According to r2SCAN+rVV10//rev-vdW-DF2, NH$_3$ on Ru(10-15) precovered with C(CH2)3 (trimethylenemethane) at 2.2 per nm² (1.35 nm² cell, tmm: trimethylenemethane) (remark: the same calculation in rev-vdW-DF2 missed its lab check on clean surfaces; the layer rearranges into a lower form than its reference; the layer has a lower arrangement that the search missed; the search may have missed a lower arrangement of the layer) has an adsorption energy E$_{ads}$ (negative = bound) of -1.17 eV and an adsorption energy difference from the bare surface (positive if weaker) of 0.31 eV.
At the RPBE//rev-vdW-DF2 level, Rh(hfac)(CO)2 adsorbed on Rh(211) precovered with 5.6 NH per nm² (1.78 nm² cell, hfac: hexafluoroacetylacetonate) (remark: the same calculation in rev-vdW-DF2 missed its lab check on clean surfaces) shows an adsorption energy E$_{ads}$ (negative = bound) of 0.41 eV.
At the optB88-vdW//rev-vdW-DF2 level, Al(CH$_3$)$_3$ adsorbed on CH$_3$-precovered Mo(321) with 7.2 CH$_3$ per nm² (surface cell area 1.11 nm²) (remark: the same calculation in rev-vdW-DF2 missed its lab check on clean surfaces; it may split as it lands; the search may have missed a lower arrangement of the layer) shows an adsorption energy E$_{ads}$ (negative = bound) of -0.76 eV.
According to RPBE//rev-vdW-DF2, H$_2$O$_2$ adsorbed on Ir(111) precovered with 2.5 Me-amd per nm² (1.61 nm² cell, Me-amd: N,N'-dimethylacetamidinate) (remark: the same calculation in rev-vdW-DF2 missed its lab check on clean surfaces) has an adsorption energy E$_{ads}$ (negative = bound) of -0.42 eV.